Simulation summary

## Co$_{9}$LaMg$_{2}$ in R-3m, no. 166
PBE results
remark: doubtful
net magnetic moment μ: 1.05 μB/atom

## V$_{2}$PbTlF$_{9}$ in C2/c, no. 15
r2SCAN results
net magnetic moment μ: 0.00 μB/atom

## SnRuBa$_{2}$O$_{6}$ in P4/mmm, no. 123
PBE results
net magnetic moment μ: 0.22 μB/atom

## MnCsF$_{4}$ in P4/n, no. 85
r2SCAN results
net magnetic moment μ: 0.67 μB/atom

## CrMnLaGe$_{2}$ in I-4m2, no. 119
PBE results
remark: not the ground state
net magnetic moment μ: 0.92 μB/atom

## Co$_{7}$GeSi in P3m1, no. 156, at 9 GPa
WC results
net magnetic moment μ: 0.93 μB/atom

## TaFe$_{3}$Li$_{2}$O$_{8}$ in C2/m, no. 12
r2SCAN results
net magnetic moment μ: 0.36 μB/atom

## Mo2V2S7Se in Pm
r²SCAN+rVV10 results
net magnetic moment μ: 0.16 μB/atom

## BFN (Ba$_{2}$FeNbO$_{6}$) in P4/mmm, no. 123, ↑↓↑↓ spin stacking of (110) planes
r2SCAN results
net magnetic moment μ: 0.00 μB/atom

## IrNa$_{4}$O$_{4}$ in I4/m, no. 87
PBEsol results
net magnetic moment μ: 0.33 μB/atom

## C14 Fe$_{2}$Ti
PBE results
net magnetic moment μ: 0.86 μB/atom

## CuZnO2 in P-4m2
LDA results
net magnetic moment μ: 0.25 μB/atom

## Ni$_{6}$PtMn in Fm-3m, no. 225
WC results
net magnetic moment μ: 0.93 μB/atom

## nickel (Ni)
LDA results
net magnetic moment μ: 0.57 μB/atom
observed: saturation moment per atom = 0.6 μB (bulk value)

## NbCrCSi in R3m, no. 160, (0001) in-plane biaxial strain of -1%
PBEsol results
net magnetic moment μ: 0.07 μB/atom

## RhCoIr2 in C2/m
PBE results
remark: not the ground state
net magnetic moment μ: 0.47 μB/atom

## VZrSe$_{4}$ in Pc, no. 7, (001) in-plane biaxial strain of -1.2%
HSE06 results
net magnetic moment μ: 0.17 μB/atom

## MnCo2Pd in P4mm
r2SCAN results
net magnetic moment μ: 1.95 μB/atom

## MnSrSi$_{2}$O$_{7}$ in Cmcm, no. 63
r2SCAN results
net magnetic moment μ: 0.27 μB/atom

## Mn$_{3}$ScLi$_{4}$O$_{8}$ in C2/m, no. 12
r2SCAN results
net magnetic moment μ: 0.25 μB/atom

## hcp cobalt in P6$_{3}$/mmc, no. 194, (0001) in-plane biaxial strain of -0.8%
r2SCAN results
net magnetic moment μ: 1.76 μB/atom
observed: unstrained Co (P63/mmc): saturation moment per atom = 1.71 μB (298 K)

## Ta$_{2}$SnMnO$_{8}$ in C2/m, no. 12, ↑↓↑↓ spin stacking of (001) planes
LDA+U results
net magnetic moment μ: 0.00 μB/atom

## NiCo$_{11}$Mo$_{2}$Ta$_{2}$ in Amm2, no. 38
PBE results
net magnetic moment μ: 0.16 μB/atom

## RuPbO$_{3}$ in Pm-3m, no. 221
PBE results
net magnetic moment μ: 0.29 μB/atom